Computed values

We ran vdW-DF-cx on HfC in Fm-3m (in the unit cell of TaC) (remark: without LO-TO splitting) and found that its highest zone-center phonon frequency is 545 cm-1. We ran GGA-PBE on ordered AlAs0.25P0.75 in P-43m (remark: without LO-TO splitting) and found that its highest zone-center phonon frequency is 415 cm-1.